Computed values

rhombohedral BaTiO3, palladium in an interstitial position (Pd_i) by r²SCAN (remark: the spin is unsure; a lower state may be missing) → local magnetic moment on the Pd atom in charge state +3, within its PAW sphere 0.25 μB, local magnetic moment on the Pd atom in charge state +1, within its PAW sphere 0.61 μB